DFT results

compound & symmetry & method & result \\
\hline
orthorhombic TiMoN₂ & Pnma & r2SCAN & average volume per atom 10 Å³/atom \\
hexagonal Zr₂Mo₃C₅ & P6₃/mmc & r2SCAN & formation energy per atom -0.4 eV per atom \\